DFT results

According to DFT-r2SCAN, FeIr6Sc [P4/mmm] has a heat of formation of -0.37 eV per atom. According to DFT-r2SCAN, full-Heusler Fe2SiV has a solar absorptance of a flat surface of 44 %, a localized surface plasmon resonance quality factor −ε_1/ε_2 at 633 nm of 0.00, a spectral reflectance at 633 nm of 55 %, a reflectance difference between polarizations at 633 nm of 1 points and a principal plasma energy ratio ħω_p,mid/ħω_p,max of 1. At the DFT-PBEsol level, LuRh2 Laves phase shows a ratio of the largest to the smallest principal resistivity of 1.00, a phonon contribution to the resistivity at T = 300 K along the best-conducting axis of 26.99 μΩ·cm, an electrical resistivity of a square nanowire 8 nm wide at 300 K of 45.7 μΩ·cm, a τ_Drude(300 K) of 13.0 fs, a PBEsol plasma energy of 3.73 eV and a resistivity due to phonon scattering at 77 K, calculated with Ziman's formula of 4.72 μΩ·cm. According to r²SCAN+rVV10, K2Pt3Te4 [Fmmm] has a magnetization M of 0.00 Bohr magnetons per atom.